First-principles data

Within r²SCAN+U and HSE06, monoclinic Na2CrCl4 (space group P21/c) is found to have an electronic permittivity of 2.76, an ionic permittivity of 4.25, a refractive index of 1.66, a birefringence of 0.053, a reflectance below the gap of 0.062 and an electronic polarisability of 13.9 Å³ per formula unit.
jeppeite (K2Ti6O13) was studied in hybrid DFT (HSE06), where its electronic permittivity equals 4.37, its refractive index equals 2.09, its birefringence equals 0.225, its reflectance below the gap equals 0.125 and its electronic polarisability equals 33.7 Å³ per formula unit.
hexagonal Sr3Ca3As4P2 (space group P-62m) was studied in hybrid DFT (HSE06), where its electronic permittivity equals 7.12, its refractive index equals 2.67, its birefringence equals 0.619, its reflectance below the gap equals 0.207 and its electronic polarisability equals 52.9 Å³ per formula unit.
Within PBEsol+U, tetragonal GdVO4 (space group I41/amd) is found to have an electronic permittivity of 4.50, an ionic permittivity of 7.87, a refractive index of 2.12, a birefringence of 0.215, a reflectance below the gap of 0.129 and an electronic polarisability of 10.5 Å³ per formula unit.
Within hybrid DFT (HSE06), orthorhombic MgFeGeO4 (space group Imma) is found to have an electronic permittivity of 3.62, a refractive index of 1.90, a birefringence of 0.027, a reflectance below the gap of 0.097 and an electronic polarisability of 8.10 Å³ per formula unit.
SrInNbO5 (space group C2/c) was studied in DFT (r2SCAN) (remark: has imaginary modes), where its electronic permittivity equals 4.26, its refractive index equals 2.06, its birefringence equals 0.093, its reflectance below the gap equals 0.121, its electronic polarisability equals 14.9 Å³ per formula unit and its highest polar longitudinal frequency equals 779 cm-1.
Within hybrid DFT (HSE06), LiCuO (space group I4/mmm) is found to have an electronic permittivity of 4.54, a refractive index of 2.13, a birefringence of 0.098, a reflectance below the gap of 0.131 and an electronic polarisability of 4.35 Å³ per formula unit.
MoO3 (space group Pna21) was studied in hybrid DFT (HSE06), where its electronic permittivity equals 4.88, its refractive index equals 2.21, its birefringence equals 0.415, its reflectance below the gap equals 0.142 and its electronic polarisability equals 7.31 Å³ per formula unit. When MoO3 (Pnma) is measured, the electronic permittivity is 5.7 and the refractive index is 2.3.
orthorhombic Sr2FeO3 (space group Immm) was studied in r²SCAN+U and HSE06, where its electronic permittivity equals 4.16, its ionic permittivity equals 9.66, its refractive index equals 2.04, its birefringence equals 0.180, its reflectance below the gap equals 0.117 and its electronic polarisability equals 11.0 Å³ per formula unit.
orthorhombic Ca2ScGaS5 (space group Cmc21) was studied in hybrid DFT (HSE06), where its electronic permittivity equals 5.48, its refractive index equals 2.34, its birefringence equals 0.067, its reflectance below the gap equals 0.161 and its electronic polarisability equals 27.1 Å³ per formula unit.
Within DFT (r2SCAN), CaAg2V4O12 (space group P4/nbm) is found to have an electronic permittivity of 4.73, an ionic permittivity of 4.70, a refractive index of 2.17, a birefringence of 0.005, a reflectance below the gap of 0.137 and an electronic polarisability of 35.1 Å³ per formula unit.
tetragonal GaO (space group P41212) was studied in DFT (r2SCAN), where its electronic permittivity equals 3.76, its ionic permittivity equals 3.12, its refractive index equals 1.94, its birefringence equals 0.121, its reflectance below the gap equals 0.102 and its electronic polarisability equals 3.67 Å³ per formula unit.
monoclinic Mg5NiO6 (space group C2/m) was studied in r²SCAN+U and HSE06, where its electronic permittivity equals 3.24, its ionic permittivity equals 6.55, its refractive index equals 1.80, its birefringence equals 0.002, its reflectance below the gap equals 0.082 and its electronic polarisability equals 11.3 Å³ per formula unit.
Within r²SCAN+U and HSE06, monoclinic Ba2LaWO6 (space group C2/m) is found to have an electronic permittivity of 4.56, an ionic permittivity of 27.5, a refractive index of 2.13, a birefringence of 0.090, a reflectance below the gap of 0.131 and an electronic polarisability of 20.8 Å³ per formula unit.
Within hybrid DFT (HSE06), antiperovskite Mg3AsN (space group Pm-3m) is found to have an electronic permittivity of 8.61, a refractive index of 2.93, a birefringence of 0.000, a reflectance below the gap of 0.242 and an electronic polarisability of 12.7 Å³ per formula unit.
monoclinic La2ZnMnO6 (space group C2/m) was studied in r²SCAN+U and HSE06, where its electronic permittivity equals 5.31, its ionic permittivity equals 21.4, its refractive index equals 2.30, its birefringence equals 0.045, its reflectance below the gap equals 0.156 and its electronic polarisability equals 16.6 Å³ per formula unit.
Within hybrid DFT (HSE06), orthorhombic Ba2PtO3 (space group Immm) is found to have an electronic permittivity of 4.77, a refractive index of 2.18, a birefringence of 0.128, a reflectance below the gap of 0.138 and an electronic polarisability of 14.1 Å³ per formula unit.
Within r²SCAN+U+rVV10 and HSE06, orthorhombic NH4MnPO4·H2O (space group Pnma) (remark: has imaginary modes) is found to have an electronic permittivity of 2.57, a refractive index of 1.60, a birefringence of 0.041, a reflectance below the gap of 0.054, an electronic polarisability of 9.91 Å³ per formula unit and a highest polar longitudinal frequency of 3590 cm-1.
BaLaNiNbO6 (space group P1) was studied in r²SCAN+U and HSE06, where its electronic permittivity equals 4.68, its ionic permittivity equals 26.8, its refractive index equals 2.16, its birefringence equals 0.035, its reflectance below the gap equals 0.135 and its electronic polarisability equals 17.2 Å³ per formula unit.
tetragonal BaTe2 (space group I4/mcm) was studied in hybrid DFT (HSE06), where its electronic permittivity equals 7.14, its refractive index equals 2.67, its birefringence equals 0.528, its reflectance below the gap equals 0.207 and its electronic polarisability equals 18.6 Å³ per formula unit.
Ca2Cr2O7 (space group P-1) was studied in hybrid DFT (HSE06), where its electronic permittivity equals 3.90, its refractive index equals 1.97, its birefringence equals 0.209, its reflectance below the gap equals 0.107 and its electronic polarisability equals 16.6 Å³ per formula unit.
Within r²SCAN+U and HSE06, monoclinic Mn13Al4Sb2Si2O28 (space group C2/m) is found to have an electronic permittivity of 3.50, an ionic permittivity of 6.92, a refractive index of 1.87, a birefringence of 0.039, a reflectance below the gap of 0.092 and an electronic polarisability of 61.9 Å³ per formula unit. In the lab, Mn13Al4Sb2Si2O28 (C2/m) shows a refractive index of 1.95 (katoptrite, single crystal, at 589 nm, greatest principal value).
trigonal RhSeF (space group P3m1) was studied in hybrid DFT (HSE06), where its electronic permittivity equals 7.87, its refractive index equals 2.81, its birefringence equals 1.083, its reflectance below the gap equals 0.225 and its electronic polarisability equals 8.02 Å³ per formula unit.
rhombohedral Ca2Zr7O16 (space group R-3) was studied in hybrid DFT (HSE06), where its electronic permittivity equals 4.18, its refractive index equals 2.05, its birefringence equals 0.028, its reflectance below the gap equals 0.118 and its electronic polarisability equals 38.1 Å³ per formula unit.